Calculated properties

Compound, Symmetry, System, Functional, Work function [eV]
Cr3B2(201), P4/mbm, B termination above Cr, r2SCAN, 4.9
TaVW(011), Imma, V2W termination above Ta, r2SCAN, 4.9
Ti2VIr(100), Ama2, TiVIr termination above Ti, r2SCAN, 4.5
ErNiSi3(001), Cmmm, ErSi termination above NiSi2, r2SCAN, 3.8
Sc3Te4(20-1), C2/m, Te termination above Sc, r2SCAN+rVV10, 4.1
KEuCu2Te4(100), P4mm, KCuTe2 termination above EuCuTe2, r2SCAN+rVV10, 4.0
TmIr3B2(11-21), P6/mmm, TmIr2B2 termination above Ir, r2SCAN, 4.7
Ti4P3, I-43d, "(110) surface, ending in P over TiP", r2SCAN, 4.5
V4Zn5(110), I4/mmm, V2Zn termination above V2Zn, r2SCAN, 4.3
La5Sn2O12, C2/m, "(100) surface, ending in 2 O over 2 O and 2 La", r2SCAN, 6.2
HfMnGe(0001), P-62m, Mn3Ge2 termination above Hf3Ge, r2SCAN, 4.3
L21 Pd2TiAl(110), -, Pd2TiAl termination above Pd2TiAl, r2SCAN, 4.3
LuNi4Au(110), F-43m, LuNi2Au termination above 2 Ni, r2SCAN, 3.9
Y5Ge3C, P63/mcm, "(10-12) surface, ending in half a plane of C over Ge", r2SCAN, 3.3
HfVSi(101), P4/nmm, Hf termination above Hf, r2SCAN, 3.7
Sc3Rh5B2, P4/mbm, "(110) surface, ending in 2 Sc over ScRh2", r2SCAN, 3.0